When gaseous Fe(CO)4(PMe3) (name: tetracarbonyl(trimethylphosphine)iron) is calculated with ωB97X-D3(BJ), the length of the shortest bond between central Fe and ligand C is 1.781 Å, the longest centre–ligand distance r_max(Fe–C) is 1.797 Å, the Fe–P distance is 2.198 Å, the smallest C–Fe–C bond angle is 93 °, the θ_max(C–Fe–C) is 120 ° and the minimum bond angle θ(C–Fe–P) is 87 °.